UIrSi3 [I4mm], neutral Si antisite on the Ir site (SiIr), 25-atom cell, from the pure elements; optB86b-vdW (remark: doubtful: it includes the strain energy of another functional's geometry); E_form 3.41 eV
Mg3HfNi4 [P4/mmm], neutral Mg vacancy (VMg) (next to 1 Hf, 5 Mg and 8 Ni), 32-atom cell, from the pure elements; r2SCAN+SOC (remark: doubtful: it includes the strain energy of another functional's geometry); E_form 2.34 eV
cotunnite-type CaH2, neutral He interstitial (He_i), 24-atom cell, Ca-rich; TPSS (remark: doubtful: it includes the strain energy of another functional's geometry); E_form 1.39 eV
ZnIn2 [Fm-3m], neutral Zn antisite on the In site (ZnIn), 24-atom cell, Zn-rich; DFT-PBEsol; E_form 0.32 eV
CaMg2PAs [P3m1], neutral interstitial Ca (Ca_i), 30-atom cell, from the pure elements; BEEF-vdW (remark: doubtful: it includes the strain energy of another functional's geometry); E_form 2.52 eV
NiSb2 [Pa-3], neutral Sb vacancy (VSb), 24-atom cell, Ni-rich; DFT (LDA) (remark: doubtful: it includes the strain energy of another functional's geometry); E_form 2.39 eV
La2SbTe3 [P4/nmm], neutral Te vacancy (VTe) (site 3 of 3), 24-atom cell, from the pure elements; DFT (LDA) (remark: doubtful: it includes the strain energy of another functional's geometry); E_form 3.14 eV
Mg2Cd4SeTe5 [Pmm2], neutral Te vacancy (VTe) (site 4 of 5), 24-atom cell, from the pure elements; vdW-DF3-opt1 (remark: doubtful: it includes the strain energy of another functional's geometry); E_form 2.66 eV